{"formula": "ZB AsIn", "case": "vanadium on the In site", "xc": "DFT-HSE06", "remark": "this method missed its lab check", "sole stable charge state [e]": 0.00}
{"formula": "alpha-N4Si3", "case": "interstitial Na (Na_i)", "xc": "r²SCAN with HSE06 band edges", "remark": "the carriers may be the host's own; a lower state may be missing; a further charge may be stable", "sole stable charge state [e]": 1}
{"formula": "ZnInGaO4", "sg": "R3m", "case": "Gd on Ga's site", "xc": "DFT-HSE06", "remark": "a further charge may be stable", "sole stable charge state [e]": 0.00}
{"formula": "tetragonal OSn", "case": "Be on the Sn site (Be_Sn)", "xc": "r²SCAN+rVV10 with HSE06 band edges", "remark": "this method missed its lab check", "sole stable charge state [e]": 0.00}
{"formula": "α-GeTe", "sg": "R3m", "case": "Sn on the Ge site (Sn_Ge)", "xc": "DD-RSH-CAM", "remark": "this method missed its lab check", "sole stable charge state [e]": 0.00}
{"formula": "HfSiO4", "sg": "I41/amd", "case": "interstitial K", "xc": "r²SCAN with HSE06 band edges", "remark": "a lower state may be missing; the carriers may be the host's own; a further charge may be stable", "sole stable charge state [e]": 1}
{"formula": "hexagonal GaN", "case": "Er on the Ga site (Er_Ga)", "xc": "r²SCAN with HSE06 band edges", "sole stable charge state [e]": 0.00}
{"formula": "rhombohedral Sb2Te3", "sg": "R-3m", "case": "Al on the Sb site (Al_Sb)", "xc": "r²SCAN+rVV10 with HSE06 band edges", "remark": "a further charge may be stable; this method missed its lab check", "sole stable charge state [e]": 0.00}
{"formula": "wurtzite InN", "case": "La on the In site (La_In)", "xc": "r²SCAN with HSE06 band edges", "remark": "this method missed its lab check", "sole stable charge state [e]": 0.00}
{"formula": "GeSi3", "sg": "P-4m2", "case": "interstitial Pt, an ordered alloy", "xc": "r²SCAN with HSE06 band edges", "remark": "a lower state may be missing; a further charge may be stable; this method missed its lab check", "sole stable charge state [e]": 0.00}
{"formula": "Al7GaN8", "sg": "Cm", "case": "In on the Ga site (In_Ga), an ordered alloy", "xc": "DD-RSH-CAM", "sole stable charge state [e]": 0.00}
{"formula": "AlAs4In3", "sg": "P-43m", "case": "B on the Al site (B_Al), an ordered alloy", "xc": "r²SCAN+rVV10 with HSE06 band edges", "sole stable charge state [e]": 0.00}